At the PBEsol level, CsK2Ac3Te6 in C2/m (remark: doubtful) shows a me* of 0.48 m_e.

At the HSE06+D3 level, AlBrI2 in P-1, no. 2 (remark: without LO-TO splitting) shows a highest Γ-point phonon frequency of 440 cm^-1.

At the PBEsol level, KSnAs in P3m1, no. 156 shows a me* of 0.09 m_e.

According to MACE-MPA-0 (machine-learned potential), NaScMnCl6 in P312, no. 149 (remark: doubtful: it relaxed to a cell whose proportions differ from the given one's by over 8%) has a volume per atom of 28 Å³/atom.

According to r2SCAN, ordered Hg0.5Zn0.5Se0.5S0.5 in Cc, no. 9 has a volume per atom of 24 Å³/atom.

According to LDA, tetradymite-type Sb2SeTe2 ([1-100], [0001] shear strain component = +4.5%) has a min. optical phonon freq. at Γ (imag. as negative) of 46.58 cm^-1.

According to HSEsol+SOC, Cs2GeP2 in Ibam (-3.6% biaxial strain in the (100) plane, other dimensions held) has a theoretical minimum direct band gap of 2.251 eV, a strain-induced change in total energy of 19.28 meV per atom and a direction-averaged in-plane stress σip (positive for tension) of -2.802 GPa.

At the HISS level, Sc3GeO in Pm-3m, no. 221 shows a theoretical bandgap energy of 0.0 eV.

At the HSE06 level, Hf2Pt2GaSb in I-42d shows a theoretical minimum direct band gap of 1.317 eV.

According to SG4, GaAlAsSb in Pmm2 has a volume per atom of 26 Å³/atom.

According to r2SCAN, Ti3GeO8 in Pmmm, no. 47 has a density of 4.692 g cm⁻³, an average nearest-neighbor distance ⟨dNN⟩ of 1.927 Å, a lattice parameter along the a axis of 2.924 Å, a unit cell dimension b of 6.444 Å, a lattice constant c of 6.464 Å and an average distance from the Ti site to its 6 nearest neighbors of 1.951 Å.

At the r2SCAN level, MgGePN in I2_12_12_1, no. 24 shows a volume per atom of 16 Å³/atom.